First-principles data

We ran r2SCAN on PrMnGe (P4/nmm) and found that its absorption of a small sphere in water (400 to 700 nm) is 14 μm²/μm³ and its absorption of a small sphere in water (700 to 1350 nm) is 3.7 μm²/μm³.
We ran r2SCAN on scandium indium nitride (Sc2InN) (R-3m, rhombohedral) and found that its absorption of a small sphere in water (400 to 700 nm) is 18 μm²/μm³ and its absorption of a small sphere in water (700 to 1350 nm) is 6.7 μm²/μm³.